{"formula": "Mg-doped Σ13 (510)[001] symmetric tilt grain boundary in fcc Al", "case": "substituting for Al 2.5 Å from the boundary plane, one solute atom per 1.22 nm²", "xc": "r2SCAN meta-GGA", "remark": "this method missed its lab check", "segregation energy relative to a substitutional site in bulk Al (negative = favorable segregation) [eV]": -0.08}